Calculated properties

1. Li3SeH (Pm-3m, no. 221), -0.5% biaxial strain in the (111) plane: HSE06+BSE binding energy E_b of the lowest-energy direct exciton 0.374 eV, E_X (lowest bright state) 4.715 eV, BSE refractive index at 589 nm 2.610
2. TaNbW6 (Cmmm, no. 65): DFT (r2SCAN) B_0 285 GPa
3. InGa4N5 (Cm): DFT-LDA (remark: doubtful: it includes the strain energy of another functional's geometry) formation enthalpy -0.80 eV/atom
4. TiMoCo6 (P-6m2): MACE-MPA-0 (machine-learned potential) B_0 197 GPa
5. RbH3Cu2S2O10 (C2/m), on the lattice of KH3Cu2S2O10: DFT (r2SCAN) (remark: doubtful) directionally averaged hole effective mass (harmonic mean) 2.973 m0
6. Zr6Ge2N (P-31m): hybrid DFT (HSE06) average DOS within approximately ±0.2 eV of the Fermi level 0.548 states/eV per atom, shear modulus (VRH average) 29.28 GPa, Hill Young's modulus E_H 80.52 GPa, elastic stiffness constant C11 188.0 GPa, elastic stiffness constant C12 61.34 GPa, elastic stiffness constant C13 67.89 GPa
7. CoIrPt4 (Cmmm): AM05 calculated bandgap energy 0.00 eV
8. Sc2TaMn3 (P4/mmm): MACE-MPA-0 (machine-learned potential) B_0 75 GPa
9. Y4BiSb3 (Cmmm), at 1 GPa: DFT (r2SCAN) average DOS within approximately ±0.2 eV of the Fermi level 0.113 states/eV per atom
10. Y3PdIn5 (P-62m, no. 189): r²SCAN-L average volume per atom 24.2 A^3/atom
11. Sr2PtAuZn12 (I4/mmm): DFT (r2SCAN) average DOS within approximately ±0.4 eV of the Fermi level 0.423 states/eV per atom, shear modulus (VRH average) 10.66 GPa, Hill Young's modulus E_H 30.37 GPa, elastic stiffness constant C11 76.11 GPa, elastic stiffness constant C12 60.89 GPa, elastic stiffness constant C13 60.93 GPa
12. WSSe (P3m1, no. 156), +1.5% biaxial strain in the (0001) plane: PET-OMat-S+D3(BJ) (machine-learned potential) average volume per atom 19.1 A^3/atom
13. Pb2Hg2SeTe3 (Cm, no. 8): MACE-MPA-0 (machine-learned potential) shear modulus (VRH average) 10.84 GPa, Hill Young's modulus E_H 29.19 GPa, isotropic Poisson ratio (VRH) 0.346, longitudinal sound speed in the polycrystalline material 2.487 km/s, transverse wave speed c_T in a polycrystalline solid 1.207 km/s, θ_D from elastic constants 122.7 K
14. wolframite-type MnMoO4 (P2/c), -2.25% biaxial strain in the (001) plane: DFT (PBEsol) calculated bandgap energy 0.00 eV
15. FeTi2Ga2 (P4/mbm, no. 127): DFT (r2SCAN) (remark: doubtful) formation enthalpy -0.35 eV/atom
16. CaRhCoP2 (I-4m2, no. 119), at 4 GPa: DFT (r2SCAN) average volume per atom 14.5 A^3/atom
17. MgV2O2F8 (C2/m, no. 12), +2% biaxial strain in the (001) plane, other dimensions held: r²SCAN+D3(BJ) strain energy per atom 1.947 meV per atom, direction-averaged in-plane stress σ_ip (positive for tension) 1.792 GPa
18. HfZrSi2 (P4/mmm, no. 123), +3% uniaxial strain along [100], other dimensions held: SCAN average DOS within approximately ±0.2 eV of the Fermi level 0.219 states/eV per atom, average Fermi velocity 4.188 10⁵ m/s, strain energy per atom 8.787 meV per atom, axial stress under uniaxial loading (tensile positive) 5.003 GPa
19. TiPt6Sn (P4/mmm): optB88-vdW formation enthalpy -0.62 eV/atom
20. Ga3BP4 (I-42m, no. 121), I-42m order: hybrid DFT (HSE06) (remark: doubtful: it includes the strain energy of another functional's geometry) E − E(P-4m2 ordering) -59.24 meV per atom
21. PbHg3SSe3 (P3m1, no. 156): optB88-vdW formation enthalpy -0.17 eV/atom
22. Pb4O2TeSe (Amm2, no. 38): WC m_e* 0.40 m0
23. anti-K2NiF4-type Ca4Bi2O, +2.4% shear strain between [001] and [100]: hybrid DFT (HSE06) calculated bandgap energy 1.45 eV
24. Ru5Co3 (Im-3m, no. 229): PBEsol+DMFT maximum long-time d-shell magnetic moment in the paramagnetic phase 1.249 μ_B, largest instantaneous d-shell moment m_inst 1.796 μ_B, quasiparticle mass enhancement factor m*/m_b 3.096
25. Ni2MnFe (Pmm2, no. 25): DFT (PBEsol) average volume per atom 10.7 A^3/atom
26. C4O2Se4 (P21/c), +1.5% biaxial strain in the (010) plane, other dimensions held: rVV10 strain energy per atom 1.267 meV per atom, direction-averaged in-plane stress σ_ip (positive for tension) 0.668 GPa
27. Mg2Ge2S3Se (C2/m): DFT (PBEsol) average distance from the Ge site to its 6 nearest neighbors 2.719 Å
28. Y2Mn2Ga2C (C2/m, no. 12): DFT (PBEsol) formation enthalpy -0.48 eV/atom
29. Pt7Ge3Si (P-6m2, no. 187): SevenNet-l3i5 (machine-learned potential) (remark: without LO-TO splitting) ω_max(Γ) 338 cm^-1
30. KNaSr2Cl6 (R3, no. 146): hybrid DFT (HSE06) formation enthalpy -2.36 eV/atom
31. VCo4Ga3 (Cmcm, no. 63), at 10 GPa: SevenNet-0 (machine-learned potential) average volume per atom 11.4 A^3/atom
32. zirconium monotelluride (Fm-3m, no. 225): DFT (r2SCAN) B_0 91 GPa